{"formula": "GaSc3N4", "sg": "Pmmm", "xc": "DFT (PBEsol)", "ρ_calc [g cm⁻³]": 5.003, "nearest-neighbor distance averaged over all atoms [Å]": 2.190, "a [Å]": 3.128, "unit-cell parameter b [Å]": 4.458, "cell parameter along the c axis [Å]": 6.202, "⟨d_NN⟩ (Ga site, 6-fold coordination) [Å]": 2.192}
{"formula": "B5P3As2", "sg": "R3m", "case": "+1% biaxial strain in the (0001) plane", "xc": "GFN1-xTB (tight binding)", "m_e* [m_0]": 0.45}
{"formula": "TiTaSi4", "sg": "Amm2", "xc": "DFT (PBEsol)", "formation energy per atom [eV per atom]": -0.5}
{"formula": "MnFe2", "sg": "C2/m", "case": "+2.4% uniaxial strain along [001]", "xc": "DFT (PBEsol)", "density of states within about 0.4 eV of the Fermi energy [states/eV per atom]": 1.128, "largest single-site spin moment (m_max) [μ_B]": 1.499, "E_strain [meV/atom]": 5.997, "σ_uniaxial (tensile > 0) [GPa]": 7.529}
{"formula": "L12 Pd3Fe", "case": "+2.4% biaxial strain in the (001) plane", "xc": "DFT (PBEsol)", "ρ_calc [g cm⁻³]": 10.95, "nearest-neighbor distance averaged over all atoms [Å]": 2.697, "shortest Pd nearest-neighbour distance [Å]": 2.697, "longest Pd–X distance (X = first-shell neighbor) [Å]": 2.770, "ε_⊥ (normal to the (001) plane) [%]": -3.065}
{"formula": "Y2GaAlN4", "sg": "Imma", "case": "Imma order with 46% unlike pairs", "xc": "DFT (PBEsol)", "volume [Å3/atom]": 12}
{"formula": "B2NP", "sg": "P-6m2", "case": "at 1.5 GPa", "xc": "rev-vdW-DF2", "volume [Å3/atom]": 13}
{"formula": "BaZrPI", "sg": "R3m", "case": "-2.4% biaxial strain in the (10-10) plane", "xc": "revTPSS", "remark": "doubtful", "density of states within about 0.2 eV of the Fermi energy [states/eV per atom]": 0.321}